First-principles data

When an O atom (neighbours Ga at 1.80 Å (which has 3 O), In at 2.16 Å (5 O), In at 2.18 Å (6 O); 2.92 Å from the defect) at an O vacancy (charge +1; the missing O was bonded to 2 In and 1 Ga; nearest metals Ga at 1.7 Å, In at 1.9 Å, In at 2.4 Å, Zn at 3.2 Å and Zn at 3.3 Å) in InGaZnO4 (amorphous, quench rate = 3 K/ps) is calculated with LAK on r²SCAN geometries (remark: not checked against measurements; a learned potential made the glass; this form is never the stable one in HSE06), the ¹⁷O Fermi contact term is -40.1 MHz, the smallest-magnitude principal component of the oxygen-17 hyperfine interaction is -27.8 MHz, the ¹⁷O hyperfine principal value (intermediate in magnitude) is -27.9 MHz and the principal value of A(¹⁷O) with the largest magnitude is -64.5 MHz.